DFT results

| Crystal | Case | Functional | Remark | Highest filled level relative to the polar Pca21 phase's (aligned at the anions) [eV] | Lowest empty level relative to the polar Pca21 phase's (aligned at the anions) [eV] |
|---|---|---|---|---|---|
| antipolar orthorhombic (Pbca) Hf0.5Zr0.5O2 with Ta on 12.5% of the cation sites and N on 6.25% of the anion sites | stress-free, one quasi-random Hf14Zr14Ta4O60N4 cell | HSE06 on r²SCAN+rVV10 geometries | not checked against measurements | 0.10 | -0.14 |
| non-polar orthorhombic (Pbcn) HfO2 with Sr on 6.25% of the cation sites and Mo on 6.25% of the cation sites | stress-free, one quasi-random Hf28Sr2Mo2O64 cell | HSE06 on r²SCAN+rVV10 geometries | not checked against measurements | -0.22 | 0.23 |
| Al-doped monoclinic Hf$_{0.25}$Zr$_{0.75}$O$_2$ (P21/c) with Al on 12.5% of cation sites and charge-compensating vacancies on 3.12% of O sites | relaxed lattice parameters and positions (zero stress), one Zr$_{21}$Hf$_7$Al$_4$O$_{62}$ SQS, no configurational averaging | HSE06 on r²SCAN+rVV10 geometries | not checked against measurements; a more distorted form of the stress-free polar phase is lower | 0.00 | 0.00 |
| (Al, Mo):Hf$_{0.5}$Zr$_{0.5}$O$_2$, antipolar orthorhombic Pbca, Al/(all cations) = 12.5%, Mo/(all cations) = 6.25% | relaxed lattice parameters and positions (zero stress), one Hf$_{13}$Zr$_{13}$Al$_4$Mo$_2$O$_{64}$ SQS, no configurational averaging | HSE06 on r²SCAN+rVV10 geometries | not checked against measurements | 0.04 | 0.09 |
| tetragonal (P42/nmc) Hf0.5Zr0.5O2 with Al on 3.12% of the cation sites and H on 1.56% of the anion sites | stress-free, one quasi-random Zr16Hf15AlO63H cell | HSE06 on r²SCAN+rVV10 geometries | not checked against measurements | -0.12 | 0.13 |
| m-phase HfO$_2$ (P21/c) containing yttrium at 3.12% and phosphorus at 3.12% of all cations | relaxed lattice parameters and positions (zero stress), one Hf$_{30}$YPO$_{64}$ SQS, no configurational averaging | HSE06 on r²SCAN+rVV10 geometries | not checked against measurements | 0.02 | -0.07 |
| yttrium and molybdenum co-doped o-HfO$_2$ (Pbcn), dopant contents 12.5% Y and 6.25% Mo of cation sites | relaxed lattice parameters and positions (zero stress), one Hf$_{26}$Y$_4$Mo$_2$O$_{64}$ SQS, no configurational averaging | HSE06 on r²SCAN+rVV10 geometries | not checked against measurements | -0.25 | 0.24 |
| tetragonal (P42/nmc) Hf0.5Zr0.5O2 with Ge on 6.25% of the cation sites and Ce on 6.25% of the cation sites | stress-free, one quasi-random Hf14Zr14Ge2Ce2O64 cell | HSE06 on r²SCAN+rVV10 geometries | not checked against measurements | -0.09 | -0.03 |